DFT results

Compound & Symmetry & Functional & Volume after relaxation with a machine-learning interatomic potential instead of DFT [Å³ per atom] & E$_{f}$ (MLIP energy and geometry, not DFT-relaxed) [eV atom⁻¹] & MLIP energy above competing phases (MLIP-relaxed structure, no DFT relaxation) [meV/atom] \\
\hline
rhombohedral Ga$_{2}$GeAs$_{2}$ & R3m & a learned potential, on a structure that the potential relaxed and DFT didn't & 22.58 & -0.349 & 20 \\
Pt7Ag8Sn & R-3m & a learned potential, on a structure that the potential relaxed and DFT didn't & 15.87 & -0.093 & 33 \\
Co8Ge7B & Pm & a learned potential, on a structure that the potential relaxed and DFT didn't & 12.55 & -0.137 & 105 \\
tetragonal Ru$_{2}$TlAs$_{2}$ & I4/mmm & a learned potential, on a structure that the potential relaxed and DFT didn't & 20.79 & -0.069 & 217 \\
Sc6Ni8Pt8Si7 & Fm-3m & a learned potential, on a structure that the potential relaxed and DFT didn't & 14.22 & -0.898 & 56 \\
rhombohedral Cu$_{3}$Ti$_{3}$O$_{8}$ & R$\bar{3}$m & a learned potential, on a structure that the potential relaxed and DFT didn't & 12.14 & -2.161 & 166 \\
Sc4Zr14C16SeCl3 & P-3m1 & a learned potential, on a structure that the potential relaxed and DFT didn't & 14.33 & -1.157 & 65 \\
tetragonal IrGa$_{4}$Ge & I4/mcm & a learned potential, on a structure that the potential relaxed and DFT didn't & 16.84 & -0.216 & 102 \\
Cu2HgGeTe4 & P21/m & a learned potential, on a structure that the potential relaxed and DFT didn't & 27.49 & -0.081 & 81 \\
orthorhombic Na$_{3}$Pt$_{4}$Ga$_{7}$ & Immm & a learned potential, on a structure that the potential relaxed and DFT didn't & 18.07 & -0.466 & 51 \\
trigonal MgZr$_{6}$C$_{2}$ & P31m & a learned potential, on a structure that the potential relaxed and DFT didn't & 20.35 & -0.320 & 185 \\
Mo4Cr4Tc4Si23 & P1 & a learned potential, on a structure that the potential relaxed and DFT didn't & 12.81 & -0.383 & 48 \\
Ca7GdOF15 & Pm & a learned potential, on a structure that the potential relaxed and DFT didn't & 12.40 & -4.174 & 75 \\
AuBi & Cmcm & a learned potential, on a structure that the potential relaxed and DFT didn't & 25.11 & 0.109 & 109 \\
hexagonal Sc$_{2}$MoAl$_{3}$ & P6$_{3}$/mmc & a learned potential, on a structure that the potential relaxed and DFT didn't & 18.05 & -0.391 & 51 \\
tetragonal Li$_{31}$GdCO$_{7}$Cl$_{16}$ & P4mm & a learned potential, on a structure that the potential relaxed and DFT didn't & 13.68 & -1.944 & 74 \\